## the gas-phase oxidative addition Ru(dmbd)(CO)2 + SiH4 → RuH(SiH3)(dmbd)(CO)2, dmbd: 2,3-dimethylbutadiene
PW6B95-D3(BJ)//ωB97X-D3(BJ) results
remark: the same calculation in ωB97M-V missed its lab check on transition metals' reaction enthalpies; the bond is only partly broken in the product
reaction enthalpy at 298 K: -101.8 kJ/mol

## the gas-phase reaction CH3N(CH3)CH2CHCH2 → HN(CH3)2 + CH2CCH2
optB88-vdW//PBE0-D3(BJ) results
remark: not checked against measurements
reaction enthalpy at 298 K: 106.4 kJ/mol

## gas-phase reaction Ru(C6H6)(tmm) → Ru(C6H6) + tmm, tmm: trimethylenemethane
r²SCAN-D4//PBE0-D3(BJ) results
remark: not checked against measurements; a species has a lower, rearranged form
reaction enthalpy at 298 K: 465.7 kJ/mol

## gas-phase reaction C6H6 → cyclo[CCHCHCHCHCH] + H
optB88-vdW//PBE0-D3(BJ) results
reaction enthalpy at 298 K: 460.9 kJ/mol

## gas-phase reaction SiMe4 + NH3 → SiMe3(NH2) + CH4
r²SCAN-D4//PBE0-D3(BJ) results
reaction enthalpy at 298 K: -57.2 kJ/mol

## gas-phase reaction Ga(iPr)3 + NH3 → Ga(iPr)2(NH2) + C3H8
ωB97M-V//PBE0-D3(BJ) results
remark: not checked against measurements
reaction enthalpy at 298 K: -74.4 kJ/mol
Gibbs energy of reaction at 298 K and 1 bar: -83 kJ/mol
Gibbs energy of reaction at 500 K and 1 bar: -91 kJ/mol
Gibbs energy of reaction at 700 K and 1 bar: -99 kJ/mol

## oxidative addition W(CO)5(g) + N2H4(g) → W(NH2)2(CO)5(g)
PBE0-D3(BJ)//ωB97X-D3(BJ) results
remark: the same calculation in ωB97M-V missed its lab check on transition metals' reaction enthalpies; a species has a lower, rearranged form
reaction enthalpy at 298 K: -95.5 kJ/mol

## gas-phase reaction PH2(hmds) → PH + SiMe3(NHSiMe3), hmds: bis(trimethylsilyl)amido
CCSD(T)//PBE0-D3(BJ) results
remark: not checked against measurements
reaction enthalpy at 298 K: 192.0 kJ/mol

## the gas-phase reaction cyclo[C(CHCH3)CHCHCHCH] → cyclo[C(CHCH2)CHCHCHCH] + H
r²SCAN+rVV10//PBE0-D3(BJ) results
reaction enthalpy at 298 K: 314.3 kJ/mol

## gas-phase reaction GeCl3(NHMe) → GeHCl3 + HN=CH2
ωB97M-V//PBE0-D3(BJ) results
remark: not checked against measurements
reaction enthalpy at 298 K: 128.8 kJ/mol
Gibbs energy of reaction at 298 K and 1 bar: 84 kJ/mol
Gibbs energy of reaction at 500 K and 1 bar: 53 kJ/mol
Gibbs energy of reaction at 700 K and 1 bar: 22 kJ/mol

## exchange reaction TaF5(g) + Al(N(CH3)2)3(g) → Ta(N(CH3)2)F4(g) + Al(N(CH3)2)2F(g)
PW6B95-D3(BJ)//ωB97X-D3(BJ) results
remark: not checked against measurements
reaction enthalpy at 298 K: -57.3 kJ/mol

## the gas-phase reaction Ga(OEt)3 + HF → GaF(OEt)2 + EtOH
ωB97M-V//PBE0-D3(BJ) results
remark: not checked against measurements
reaction enthalpy at 298 K: -24.5 kJ/mol
Gibbs energy of reaction at 298 K and 1 bar: -35 kJ/mol
Gibbs energy of reaction at 500 K and 1 bar: -45 kJ/mol
Gibbs energy of reaction at 700 K and 1 bar: -54 kJ/mol